Relaxed structures from a DFT study of CH3 adsorbed on Ru(10-15) precovered with 7.4 CH3 per nm²

They can include metastable forms and reference structures, such as a clean host or a free molecule. Learned potentials proposed many of the starting structures, and made any amorphous part.

A slab (C11H33Ru80), relaxed in rev-vdW-DF2 with the first 40 atoms held:
124
Lattice="12.5651 0 0 -1.1695 10.7792 0 0 0 22.5" pbc="T T F"
Ru 6.883 0.747 6
Ru 6.591 3.442 6
Ru 6.299 6.136 6
Ru 6.006 8.831 6
Ru 0.308 0.034 6.134
Ru 0.016 2.728 6.134
Ru -0.276 5.423 6.134
Ru -0.569 8.118 6.134
Ru 4.544 1.856 6.804
Ru 4.252 4.551 6.804
Ru 3.96 7.246 6.804
Ru 3.667 9.941 6.804
Ru 10.535 1.143 6.937
Ru 10.242 3.838 6.937
Ru 9.95 6.533 6.937
Ru 9.657 9.227 6.937
Ru 2.498 0.271 7.607
Ru 2.205 2.966 7.607
Ru 1.913 5.661 7.607
Ru 1.621 8.355 7.607
Ru 8.196 2.252 7.741
Ru 7.903 4.947 7.741
Ru 7.611 7.642 7.741
Ru 7.318 10.337 7.741
Ru 0.159 1.381 8.411
Ru -0.134 4.075 8.411
Ru -0.426 6.77 8.411
Ru -0.718 9.465 8.411
Ru 6.149 0.667 8.544
Ru 5.857 3.362 8.544
Ru 5.564 6.057 8.544
Ru 5.272 8.752 8.544
Ru 10.385 2.49 9.214
Ru 10.092 5.185 9.214
Ru 9.8 7.88 9.214
Ru 9.508 10.574 9.214
Ru 3.81 1.777 9.348
Ru 3.518 4.471 9.348
Ru 3.225 7.166 9.348
Ru 2.933 9.861 9.348
Ru 8.343 0.903 10.003
Ru 8.043 3.599 9.998
Ru 7.765 6.29 10
Ru 7.459 8.991 9.992
Ru 1.779 0.2 10.125
Ru 1.459 2.886 10.104
Ru 1.189 5.582 10.128
Ru 0.894 8.269 10.121
Ru 5.991 2.029 10.8
Ru 5.703 4.697 10.783
Ru 5.42 7.413 10.788
Ru 5.127 10.086 10.804
Ru 12.002 1.289 10.931
Ru 11.681 4.022 10.928
Ru 11.376 6.689 10.91
Ru 11.085 9.386 10.929
Ru 3.949 0.44 11.649
Ru 3.604 3.103 11.602
Ru 3.345 5.812 11.644
Ru 3.053 8.505 11.618
Ru 9.64 2.416 11.692
Ru 9.342 5.105 11.697
Ru 9.031 7.797 11.69
Ru 8.768 10.495 11.723
Ru 1.298 4.227 12.309
Ru 0.977 6.869 12.34
Ru 0.672 9.593 12.326
Ru 7.559 0.818 12.445
Ru 1.561 1.497 12.387
Ru 7.318 3.483 12.494
Ru 6.962 6.191 12.47
Ru 6.716 8.921 12.496
Ru 12.116 0.02 13.149
Ru 11.847 2.713 13.079
Ru 11.312 8.001 13.082
Ru 5.001 4.678 13.247
Ru 11.579 5.318 13.224
Ru 5.279 1.89 13.325
Ru 4.686 7.28 13.257
Ru 4.371 10.06 13.305
C 0.506 8.306 14.329
H 1.176 9.216 14.274
C 1.785 1.058 14.492
C 8.179 3.298 14.455
H 7.332 6.227 14.456
H 1.205 7.444 14.487
C 7.317 9.14 14.541
H 2.823 0.721 14.626
H 8.728 2.356 14.623
H 8.893 4.12 14.598
C 6.225 5.981 14.609
C 10.554 6.564 14.727
H 10.154 7.636 14.658
H 8.247 8.572 14.679
H 3.858 4.218 14.838
H 9.615 6.001 14.833
H 7.522 10.189 14.794
H 1.136 0.28 14.937
C 4.466 3.25 14.885
H 3.329 7.537 14.871
C 3.806 8.558 14.887
C 11.154 0.249 15.02
H 10.189 0.77 14.974
H 12.184 2.928 15.021
C 11.865 4.023 14.97
C 5.938 0.792 15.06
H 1.608 1.986 15.059
H 3.662 2.518 15.053
H 5.824 6.883 15.126
H 2.939 9.219 15.063
H 5.221 10.533 15.053
H 7.376 3.373 15.202
H 6.56 8.762 15.242
H -0.043 8.434 15.28
H 6.801 1.382 15.402
H 6.246 5.174 15.357
H 9.817 10.011 15.409
H 0.141 4.524 15.477
H 10.959 4.076 15.591
H 11.816 0.793 15.712
H 11.141 6.518 15.657
H 5.157 0.783 15.837
H 5.113 3.304 15.773
H 4.472 8.615 15.76

A slab (C11H33Ru80), relaxed in rev-vdW-DF2 with the first 40 atoms held:
124
Lattice="12.5651 0 0 -1.1695 10.7792 0 0 0 22.5" pbc="T T F"
Ru 6.883 0.747 6
Ru 6.591 3.442 6
Ru 6.299 6.136 6
Ru 6.006 8.831 6
Ru 0.308 0.034 6.134
Ru 0.016 2.728 6.134
Ru -0.276 5.423 6.134
Ru -0.569 8.118 6.134
Ru 4.544 1.856 6.804
Ru 4.252 4.551 6.804
Ru 3.96 7.246 6.804
Ru 3.667 9.941 6.804
Ru 10.535 1.143 6.937
Ru 10.242 3.838 6.937
Ru 9.95 6.533 6.937
Ru 9.657 9.227 6.937
Ru 2.498 0.271 7.607
Ru 2.205 2.966 7.607
Ru 1.913 5.661 7.607
Ru 1.621 8.355 7.607
Ru 8.196 2.252 7.741
Ru 7.903 4.947 7.741
Ru 7.611 7.642 7.741
Ru 7.318 10.337 7.741
Ru 0.159 1.381 8.411
Ru -0.134 4.075 8.411
Ru -0.426 6.77 8.411
Ru -0.718 9.465 8.411
Ru 6.149 0.667 8.544
Ru 5.857 3.362 8.544
Ru 5.564 6.057 8.544
Ru 5.272 8.752 8.544
Ru 10.385 2.49 9.214
Ru 10.092 5.185 9.214
Ru 9.8 7.88 9.214
Ru 9.508 10.574 9.214
Ru 3.81 1.777 9.348
Ru 3.518 4.471 9.348
Ru 3.225 7.166 9.348
Ru 2.933 9.861 9.348
Ru 8.345 0.909 10.009
Ru 8.055 3.601 10.012
Ru 7.749 6.3 9.994
Ru 7.472 8.986 10.008
Ru 1.757 0.191 10.106
Ru 1.479 2.884 10.12
Ru 1.186 5.571 10.114
Ru 0.9 8.286 10.124
Ru 5.985 2.015 10.793
Ru 5.723 4.721 10.782
Ru 5.409 7.393 10.791
Ru 5.106 10.101 10.792
Ru 11.973 1.321 10.941
Ru 11.668 3.99 10.913
Ru 11.381 6.693 10.939
Ru 11.121 9.375 10.948
Ru 3.91 0.41 11.607
Ru 3.64 3.111 11.635
Ru 3.346 5.804 11.598
Ru 3.079 8.496 11.648
Ru 9.638 2.429 11.699
Ru 9.33 5.111 11.687
Ru 9.068 7.783 11.723
Ru 8.716 10.49 11.76
Ru 1.605 1.527 12.304
Ru 1.264 4.173 12.343
Ru 0.986 6.882 12.316
Ru 6.693 8.924 12.449
Ru 0.689 9.576 12.393
Ru 7.583 0.798 12.454
Ru 7.251 3.498 12.485
Ru 6.986 6.218 12.503
Ru 12.214 0.022 13.094
Ru 11.616 5.3 13.087
Ru 11.879 2.614 13.228
Ru 4.955 4.645 13.223
Ru 11.287 8.075 13.155
Ru 5.318 2.004 13.268
Ru 4.664 7.396 13.35
Ru 4.36 10.016 13.318
C 7.796 10.416 13.863
H 8.896 10.527 14.057
C 0.887 5.544 14.292
H 1.532 6.468 14.29
H 8.489 0.489 14.419
H 7.67 3.428 14.441
H 1.609 4.691 14.428
H 7.507 9.48 14.404
C 0.809 9.068 14.495
H 10.389 4.891 14.622
H 8.595 5.78 14.646
C 7.573 6.171 14.566
H 1.835 8.702 14.645
C 6.707 2.867 14.711
C 10.813 3.835 14.71
H 4.038 1.58 14.787
H 9.886 3.244 14.787
C 4.622 0.603 14.854
H 3.958 4.791 14.934
C 4.235 5.906 14.944
H 0.139 8.282 14.912
H 9.189 8.268 14.898
H 2.634 10.652 14.948
H 12.515 0.267 15.047
C 12.174 1.354 14.99
H 7.567 7.191 14.971
C 10.266 8.12 15.008
C 4.977 8.619 15.097
H 5.242 9.726 15.086
H 0.636 9.971 15.101
H 0.311 5.6 15.233
H 6.908 5.557 15.184
H 3.274 6.352 15.242
H 7.082 2.001 15.28
H 6.196 3.551 15.409
H 0.431 1.878 15.504
H 10.434 7.149 15.504
H 5.905 8.186 15.502
H 11.261 1.396 15.604
H 10.68 8.919 15.643
H 11.376 3.8 15.655
H 5.218 0.629 15.776
H 4.96 6.036 15.759
H 4.165 8.502 15.831

A slab (C11H33Ru80), relaxed in rev-vdW-DF2 with the first 40 atoms held:
124
Lattice="12.5651 0 0 -1.1695 10.7792 0 0 0 22.5" pbc="T T F"
Ru 6.883 0.747 6
Ru 6.591 3.442 6
Ru 6.299 6.136 6
Ru 6.006 8.831 6
Ru 0.308 0.034 6.134
Ru 0.016 2.728 6.134
Ru -0.276 5.423 6.134
Ru -0.569 8.118 6.134
Ru 4.544 1.856 6.804
Ru 4.252 4.551 6.804
Ru 3.96 7.246 6.804
Ru 3.667 9.941 6.804
Ru 10.535 1.143 6.937
Ru 10.242 3.838 6.937
Ru 9.95 6.533 6.937
Ru 9.657 9.227 6.937
Ru 2.498 0.271 7.607
Ru 2.205 2.966 7.607
Ru 1.913 5.661 7.607
Ru 1.621 8.355 7.607
Ru 8.196 2.252 7.741
Ru 7.903 4.947 7.741
Ru 7.611 7.642 7.741
Ru 7.318 10.337 7.741
Ru 0.159 1.381 8.411
Ru -0.134 4.075 8.411
Ru -0.426 6.77 8.411
Ru -0.718 9.465 8.411
Ru 6.149 0.667 8.544
Ru 5.857 3.362 8.544
Ru 5.564 6.057 8.544
Ru 5.272 8.752 8.544
Ru 10.385 2.49 9.214
Ru 10.092 5.185 9.214
Ru 9.8 7.88 9.214
Ru 9.508 10.574 9.214
Ru 3.81 1.777 9.348
Ru 3.518 4.471 9.348
Ru 3.225 7.166 9.348
Ru 2.933 9.861 9.348
Ru 8.345 0.908 10.007
Ru 8.056 3.599 10.01
Ru 7.749 6.298 9.994
Ru 7.472 8.984 10.008
Ru 1.753 0.191 10.103
Ru 1.479 2.886 10.122
Ru 1.192 5.572 10.119
Ru 0.9 8.284 10.124
Ru 5.984 2.012 10.79
Ru 5.721 4.718 10.786
Ru 5.413 7.393 10.799
Ru 5.103 10.104 10.788
Ru 11.972 1.321 10.943
Ru 11.669 3.991 10.912
Ru 11.381 6.694 10.937
Ru 11.119 9.377 10.947
Ru 3.898 0.414 11.592
Ru 3.639 3.115 11.636
Ru 3.356 5.812 11.617
Ru 3.076 8.521 11.647
Ru 9.639 2.427 11.696
Ru 9.328 5.106 11.688
Ru 9.069 7.78 11.724
Ru 8.717 10.49 11.755
Ru 1.6 1.532 12.305
Ru 1.266 4.176 12.342
Ru 0.98 6.887 12.321
Ru 0.69 9.578 12.39
Ru 7.579 0.789 12.458
Ru 7.254 3.494 12.483
Ru 6.995 6.217 12.503
Ru 6.693 8.924 12.45
Ru 12.213 0.023 13.095
Ru 11.612 5.301 13.085
Ru 11.88 2.617 13.226
Ru 4.961 4.617 13.231
Ru 11.283 8.077 13.153
Ru 5.324 1.988 13.265
Ru 4.661 7.377 13.329
Ru 4.366 9.992 13.329
C 7.809 10.418 13.855
H 8.907 10.541 14.054
C 0.862 5.558 14.305
H 1.51 6.482 14.297
H 8.487 0.481 14.415
H 7.672 3.439 14.434
H 1.579 4.704 14.446
H 7.532 9.473 14.387
C 0.826 9.089 14.495
H 10.37 4.889 14.618
C 7.553 6.218 14.578
H 1.853 8.721 14.643
C 6.698 2.894 14.701
C 10.807 3.838 14.707
H 8.597 5.891 14.66
H 4.128 1.576 14.796
H 9.887 3.236 14.782
C 4.682 0.572 14.869
H 3.811 4.781 14.921
C 4.191 5.853 14.923
H 9.195 8.247 14.911
H 0.153 8.314 14.923
H 12.53 0.276 15.047
C 12.184 1.361 14.99
H 7.479 7.231 15.001
C 10.276 8.124 15.013
H 2.661 10.666 14.993
H 5.475 7.928 15.116
C 4.937 8.921 15.109
H 0.663 10.002 15.088
H 0.286 5.625 15.246
H 6.925 5.554 15.185
H 3.28 6.411 15.194
H 7.057 2.034 15.29
H 6.187 3.594 15.385
H 0.442 1.889 15.499
H 10.469 7.163 15.521
H 5.715 9.59 15.514
H 11.275 1.402 15.608
H 10.676 8.941 15.636
H 11.369 3.808 15.652
H 4.92 5.94 15.742
H 5.287 0.599 15.786
H 4.108 8.848 15.829
